Calculated properties

Task: estimate the r2SCAN meta-GGA result for the 10 non-hydroxyl O atoms (those within 4 Å of the defect) at interstitial H (charge +1; as a hydroxyl; nearest metals Ga at 2.4 Å, Ga at 2.5 Å, Ga at 2.5 Å, Ga at 2.6 Å and Zn at 2.8 Å) in amorphous InGaZnO4 of low density (5.24 g/cm³) (remark: not checked against measurements; a learned potential made the glass; without the cell's charged background, about 0.2 eV higher per unit of positive charge).
Answer: average O 1s XPS binding-energy shift (initial-state approximation, referenced to the same atoms without the defect) 0.20 eV

Q: What does r2SCAN meta-GGA give for the 10 O atoms (those within 4 Å of the defect) at interstitial H (charge -1; as H on metal; nearest metals Zn at 1.7 Å, Zn at 1.9 Å, In at 2.2 Å, Zn at 2.7 Å and Ga at 3.5 Å) in amorphous indium gallium zinc oxide with an atomic ratio of In:Ga:Zn = 1:1:2 (remark: not checked against measurements; a learned potential made the glass; usually not the lowest form at this charge; without the cell's charged background, about 0.2 eV higher per unit of positive charge)?
A: The average O 1s XPS binding-energy shift (initial-state approximation, referenced to the same atoms without the defect) is -0.24 eV.